Calculated properties

NiSiP2 in R3m by r2SCAN → cell volume per atom 16.7 Å³/atom